DFT results

When a (11-20) film of FrLuS2 (about 8 Å thick (on the ordered crystal's own axes)) is calculated with GGA-PBEsol, the ionisation energy is 4.19 eV.
We ran GGA-PBEsol on the (001) surface of SnSSe in F-43m (10.6 Å film) and found that its ionisation energy is 5.71 eV.
When a slab model of the (001) surface of CaMgF4 (≈8-Å-thick layer, indices in the ordered crystal's lattice basis) is calculated with mBEEF, the ionisation energy is 8.10 eV.
We ran MS-PBEl on the (110) surface of BaSrCdAs2 in Cmc21 (8.7 Å film) and found that its ionisation energy is 2.77 eV.
When the (010) surface of Cu2GeS2Se in Imm2 (5.6 Å film) is calculated with HSE, the ionisation energy is 5.55 eV.
We ran GGA-PBEsol on a slab model of the (11-20) surface of TlCdInBr6 (approximately 10 Å thick) and found that its ionisation energy is 6.88 eV.
We ran TASK on an ultrathin sheet of HfSeH2 in R-3m, rhombohedral (layer number N = 1) and found that its ionisation energy is 5.91 eV.
We ran DFT-LDA on BaAg2HfSe4 (1 0 0) in I222, orthorhombic (film 10.0 angstroms in thickness) and found that its ionisation energy is 5.75 eV.
We ran optB88-vdW on Na2InGaSe4 (1 0 0) in I-4, tetragonal (film 10.1 angstroms in thickness) and found that its ionisation energy is 5.47 eV.
We ran HSE06+D3 on an ultrathin sheet of MgAu2F8 in C2/m, monoclinic (2 ML) and found that its ionisation energy is 9.58 eV.
When RbAu2PSe4 (1 0 0) in I222, orthorhombic (film 12.8 angstroms in thickness) is calculated with GGA-PBEsol, the ionisation energy is 4.60 eV.
When an ultrathin sheet of ilmenite-type SnTiO3 (layer number N = 1) is calculated with MS2, the ionisation energy is 5.65 eV.
We ran r²SCAN on a sheet of ScSeCl in Pmmn (3 layers) and found that its ionisation energy is 6.34 eV.
We ran WC on the (010) surface of Ca2CdSb2 in Pnma (9.2 Å film) and found that its ionisation energy is 3.85 eV.
When CdHg2Zn2Te5 (1 0 0) in I-4m2, tetragonal (film 4.5 angstroms in thickness) is calculated with vdW-DF3-opt2, the ionisation energy is 5.24 eV.
We ran HSE on In3SbS6 (0 1 0) in P2_1/m, monoclinic (film 7.7 angstroms in thickness) and found that its ionisation energy is 6.82 eV.
When MgHg3S3Se (11-20) in R3m, rhombohedral (film 10.4 angstroms in thickness) is calculated with r²SCAN, the ionisation energy is 5.79 eV.
When Fr3Bi (1 1 0) in Fm-3m, cubic (film 6.6 angstroms in thickness) is calculated with HSE (remark: doubtful: this k-mesh is coarse for a metal), the ionisation energy is 2.05 eV.
When the (11-20) surface of NiAs-type MgSe in P63/mmc (11.5 Å film) is calculated with DFT-LDA, the ionisation energy is 6.03 eV.
We ran r²SCAN-L on an ultrathin sheet of ScTaS4 in P2/m, monoclinic (layer number N = 1) and found that its ionisation energy is 6.21 eV.
When a sheet of Hf2ZrS4Te2 in C2/m (1 layer) is calculated with rev-vdW-DF2, the ionisation energy is 5.12 eV.
We ran r²SCAN on In3N2P (1 0 0) in Imm2, orthorhombic (film 7.4 angstroms in thickness) and found that its ionisation energy is 5.29 eV.
We ran rVV10 on an ultrathin sheet of GaSF in R3m, rhombohedral (2 ML) (remark: doubtful) and found that its ionisation energy is 4.11 eV.
When MgPbS2 (11-20) in R-3m, rhombohedral (film 9.7 angstroms in thickness) is calculated with DFT-LDA, the ionisation energy is 4.48 eV.
We ran DFT-LDA on the (001) surface of monoclinic NaSbS2 in C2/c (14.2 Å film) and found that its ionisation energy is 4.92 eV.
When orthorhombic AgInS2 (1 0 0) (film 10.5 angstroms in thickness) is calculated with HSE, the ionisation energy is 6.33 eV.
When an ultrathin sheet of Mg2SeI2 in R-3m, rhombohedral (layer number N = 1) is calculated with HSE06+D3, the ionisation energy is 6.76 eV.
When SrCuNiF6 (1 0 0) in C2, monoclinic (film 5.4 angstroms in thickness) is calculated with HSE, the ionisation energy is 8.46 eV.
We ran HSE on RbHg2InTe4 (0 1 0) in I222, orthorhombic (film 8.8 angstroms in thickness) and found that its ionisation energy is 6.04 eV.
We ran HISS on Fr2AgAuCl6 (1 0 0) in I4/mmm, tetragonal (film 7.2 angstroms in thickness) and found that its ionisation energy is 7.55 eV.
We ran PBEsol+D3(BJ) on the (001) surface of KLiCu2Br4 in I222 (8.3 Å film) and found that its ionisation energy is 5.48 eV.
We ran N12 on the (010) surface of SbGaS2Te in Cc (13.9 Å film) and found that its ionisation energy is 5.03 eV.